bare Rh(111), ordered monolayer of the alkyne C12H5F17 (R-C≡CH → RCC* + ½ H2, R = 1H,1H,2H,2H-perfluorodecyl), 2.68 molecules per nm², 1 per cell by optB88-vdW on rev-vdW-DF2 geometries (remark: this kind of calculation missed its lab check; such changes were mostly too negative; noisy by about 0.05 eV) -> Φ_coated − Φ_uncoated -0.12 eV
bare β-Ga2O3(010), ordered monolayer of the phosphonic acid C8H19O3P (R-PO(OH)2 → RPO3H* + H*, R = octyl, H* on a surface anion), 4.37 molecules per nm², 3 per cell by rev-vdW-DF2 (remark: this kind of calculation missed its lab check; such changes were mostly too negative; protons moved, so the layer isn't quite the equation's product) -> Φ_coated − Φ_uncoated (step in E_vac at zero band bending) -1.15 eV
bare Pd(111) substrate, ordered monolayer of the phosphonic acid C18H39O3P (R-PO(OH)2 → RPO3H* + ½ H2, R = octadecyl), 4.36 molecules per nm², 2 per cell by BEEF-vdW on rev-vdW-DF2 geometries (remark: this kind of calculation missed its lab check; r2SCAN+rVV10's magnetism here may be an artefact; such changes were mostly too negative; without spin, though the layer may be magnetic) -> Φ_coated − Φ_uncoated -1.32 eV
bare wurtzite ZnO(10-10), ordered monolayer of C6H6O (R-OH → RO* + H*, R = phenyl, H* on a surface anion), 2.98 molecules per nm², 1 per cell by r2SCAN+rVV10 on rev-vdW-DF2 geometries (remark: this kind of calculation missed its lab check; such changes were mostly too negative) -> Φ_coated − Φ_uncoated (step in E_vac at zero band bending) -0.58 eV
bare (110) surface of NiAl, ordered monolayer of the amine C4H11N (R-NH2 → RNH2*, R = butyl), 4.33 molecules per nm², 1 per cell by BEEF-vdW on rev-vdW-DF2 geometries (remark: this kind of calculation missed its lab check; such changes were mostly too negative) -> Φ_coated − Φ_uncoated -2.89 eV
bare Au(111) substrate, ordered monolayer of the phosphonic acid C11H25O3P (R-PO(OH)2 → RPO3H* + ½ H2, R = undecyl), 3.43 molecules per nm², 1 per cell by optB88-vdW on rev-vdW-DF2 geometries (remark: this kind of calculation missed its lab check; such changes were mostly too negative; noisy by about 0.05 eV; without the herringbone reconstruction) -> Φ_coated − Φ_uncoated -0.72 eV
β-Si3N4(0001) with surface densities of 6.0 nm⁻² for OH and 6.0 nm⁻² for NH, ordered monolayer of the aminosilane C11H19NSi (O-H* + R-SiMe2(NMe2) → O-SiMe2R* + HNMe2, R = benzyl), 2 molecules per nm², 1 per cell by rev-vdW-DF2 (remark: this kind of calculation missed its lab check; such changes were mostly too negative) -> Φ_coated − Φ_uncoated (step in E_vac at zero band bending) -0.95 eV
bare (100) surface of TiN, ordered monolayer of the thiol C7H8S (R-SH → RS* + ½ H2, R = benzyl), 3.74 molecules per nm², 1 per cell by r2SCAN+rVV10 on rev-vdW-DF2 geometries (remark: this kind of calculation missed its lab check; such changes were mostly too negative) -> Φ_coated − Φ_uncoated 1.08 eV
4H-SiC(0001) surface with 1 ML OH (one per outermost Si atom), ordered monolayer of the silanetriol C10H7F17O3Si (O-H* + R-Si(OH)3 → O-Si(OH)2R* + H2O, R = 1H,1H,2H,2H-perfluorodecyl), 3.05 molecules per nm², 1 per cell by optB88-vdW on rev-vdW-DF2 geometries (remark: this kind of calculation missed its lab check; on the hexagonally stacked one of this polytype's two terraces; such changes were mostly too negative; the silanes aren't cross-linked; the uncoated slab has two close forms, which differ in work function; the reference surface relaxed to a lower form) -> Φ_coated − Φ_uncoated (step in E_vac at zero band bending) 1.08 eV
bare tetragonal SrTiO3(001), TiO2-ended, ordered monolayer of the phosphonic acid C12H27O3P (R-PO(OH)2 → RPO3H* + H*, R = dodecyl, H* on a surface anion), 4.95 molecules per nm², 3 per cell by rev-vdW-DF2 (remark: this kind of calculation missed its lab check; such changes were mostly too negative; a proton has passed between the heads, so the equation gives their average form) -> Φ_coated − Φ_uncoated (step in E_vac at zero band bending) -0.77 eV
bare Co(0001) substrate, ordered monolayer of the thiol C12H10S (R-SH → RS* + ½ H2, R = biphenyl-4-yl), 3.17 molecules per nm², 1 per cell by r2SCAN+rVV10 on rev-vdW-DF2 geometries (remark: this kind of calculation missed its lab check; such changes were mostly too negative) -> Φ_coated − Φ_uncoated -1.44 eV
clean rutile SnO2(110), ordered monolayer of the carboxylic acid C12H22O2 (R-COOH → RCOO* + H*, R = undec-10-enyl, H* on a surface anion), 2.33 molecules per nm², 1 per cell by r2SCAN+rVV10 on rev-vdW-DF2 geometries (remark: this kind of calculation missed its lab check; sensitive to the slab's thickness; such changes were mostly too negative) -> Φ_coated − Φ_uncoated (step in E_vac at zero band bending) -2.01 eV
bare (10-10) surface of GaN, ordered monolayer of the phosphonic acid C2H7O3P (R-PO(OH)2 → RPO3H* + H*, R = ethyl, H* on a surface anion), 3.04 molecules per nm², 1 per cell by r2SCAN+rVV10 on rev-vdW-DF2 geometries (remark: this kind of calculation missed its lab check; such changes were mostly too negative; protons moved, so the layer isn't quite the equation's product) -> Φ_coated − Φ_uncoated (step in E_vac at zero band bending) 0.45 eV
clean rutile TiO2(110), ordered monolayer of the phosphonic acid C7H9O3P (R-PO(OH)2 → RPO3H* + H*, R = benzyl, H* on a surface anion), 5.23 molecules per nm², 2 per cell by rev-vdW-DF2 (remark: this kind of calculation missed its lab check; sensitive to the slab's thickness; such changes were mostly too negative; not every molecule is bonded to the surface; protons moved, so the layer isn't quite the equation's product) -> Φ_coated − Φ_uncoated (step in E_vac at zero band bending) -1.51 eV
clean rutile GeO2(110), ordered monolayer of the sulfonic acid C18H38O3S (R-SO3H → RSO3* + H*, R = octadecyl, H* on a surface anion), 3.74 molecules per nm², 2 per cell by BEEF-vdW on rev-vdW-DF2 geometries (remark: this kind of calculation missed its lab check; sensitive to the slab's thickness; such changes were mostly too negative) -> Φ_coated − Φ_uncoated (step in E_vac at zero band bending) -1.16 eV
bare Al(111) substrate, ordered monolayer of the sulfonic acid C4H10O3S (R-SO3H → RSO3* + ½ H2, R = butyl), 4.84 molecules per nm², 1 per cell by BEEF-vdW on rev-vdW-DF2 geometries (remark: this kind of calculation missed its lab check; such changes were mostly too negative; a thicker slab binds a little more weakly) -> Φ_coated − Φ_uncoated -1.89 eV
bare Pt(111) substrate, ordered monolayer of the carboxylic acid C12H25NO2 (R-COOH → RCOO* + ½ H2, R = 11-aminoundecyl), 4.28 molecules per nm², 2 per cell by rev-vdW-DF2 (remark: this kind of calculation missed its lab check; such changes were mostly too negative) -> Φ_coated − Φ_uncoated -2.72 eV
bare W(110) substrate, ordered monolayer of the phosphonic acid C7H9O3P (R-PO(OH)2 → RPO3H* + ½ H2, R = benzyl), 4.72 molecules per nm², 2 per cell by optB88-vdW on rev-vdW-DF2 geometries (remark: this kind of calculation missed its lab check; such changes were mostly too negative; noisy by about 0.05 eV) -> Φ_coated − Φ_uncoated -2.59 eV
bare Ni(111) substrate, ordered monolayer of the carboxylic acid C7HF5O2 (R-COOH → RCOO* + ½ H2, R = pentafluorophenyl), 2.75 molecules per nm², 1 per cell by rev-vdW-DF2 (remark: this kind of calculation missed its lab check; such changes were mostly too negative) -> Φ_coated − Φ_uncoated 0.16 eV
bare Ru(0001) substrate, ordered monolayer of the carboxylic acid C12H25NO2 (R-COOH → RCOO* + ½ H2, R = 11-aminoundecyl), 3.97 molecules per nm², 1 per cell by rev-vdW-DF2 (remark: this kind of calculation missed its lab check; such changes were mostly too negative) -> Φ_coated − Φ_uncoated -2.59 eV
bare (10-10) surface of AlN, ordered monolayer of the thiol C11H24OS (R-SH → RS* + H*, R = 11-hydroxyundecyl, H* on a surface anion), 3.24 molecules per nm², 1 per cell by BEEF-vdW on rev-vdW-DF2 geometries (remark: this kind of calculation missed its lab check; such changes were mostly too negative) -> Φ_coated − Φ_uncoated (step in E_vac at zero band bending) -1.61 eV